DFT results

formula, case, theory, remark, result
reaction Ni(Me-amd)* + H* → Ni* + HMe-amd* on Ni-terminated δ-Ni2Si(100) (axes b < a < c), "HMe-amd: N,N'-dimethylacetamidine, Me-amd: N,N'-dimethylacetamidinate", harmonic transition-state theory on optB88-vdW//rev-vdW-DF2, "the same calculation in rev-vdW-DF2 missed its lab check on barriers; the saddle is only one stage's, and another may be higher; DFT didn't follow the whole path", "log10 k_fwd (s⁻¹ per site, unit coverages) at 200 °C 5.3; log10 k_fwd (s⁻¹ per site, unit coverages) at 300 °C 6.7; log10 k_fwd (s⁻¹ per site, unit coverages) at 400 °C 7.6; log10 of the site-normalized backward rate constant in s⁻¹ at unit coverages, 300 °C 7.5"
SiH2OC(CH3)(CHC(CH3)(O))(a) fragmentation to acac(a) + SiH2(a) on (011)-oriented IrSi with a terminating layer of Si (axes chosen so that b < a < c), acac: acetylacetonate, harmonic transition-state theory on optB88-vdW//rev-vdW-DF2, the same calculation in rev-vdW-DF2 missed its lab check on barriers; the saddle is mainly another motion than the bond's breaking, "log₁₀ of the forward rate constant kf (s⁻¹) at 200 °C 2.3; log₁₀ of the forward rate constant kf (s⁻¹) at 300 °C 4.5; log₁₀ of the forward rate constant kf (s⁻¹) at 400 °C 6.0; log10 of the site-normalized backward rate constant in s⁻¹ at unit coverages, 300 °C 10.5"
the reaction SiH2SiH2* → 2 SiH2* on Si-terminated TaSi2(10-12), -, harmonic transition-state theory on r2SCAN+rVV10//rev-vdW-DF2, the same calculation in rev-vdW-DF2 missed its lab check on barriers; an adsorbate has partly split, log₁₀ of the forward rate constant kf (s⁻¹) at 200 °C 10.3; log₁₀ of the forward rate constant kf (s⁻¹) at 300 °C 10.6; log₁₀ of the forward rate constant kf (s⁻¹) at 400 °C 10.9
surface reaction Al(CH3)3(ads) → Al(CH3)2(ads) + CH3(ads) on Mo(110) at an initial CH3 coverage of 7.1 nm⁻², slab cell with a surface area of 1.12 nm², harmonic transition-state theory on rev-vdW-DF2, "this method missed its lab check on clean surfaces' barriers; the layer rearranges into a higher form than its reference, and a lower one may exist; getting through the layer probably has a higher barrier; may be too fast, as any rise to the separated fragments isn't counted", "log₁₀ of the forward rate constant kf (s⁻¹) at 200 °C 2.7; log₁₀ of the forward rate constant kf (s⁻¹) at 300 °C 4.0; log₁₀ of the forward rate constant kf (s⁻¹) at 400 °C 4.9; log10 of the reactive sticking coefficient at 300 °C, neglecting site blocking by the layer -8.6"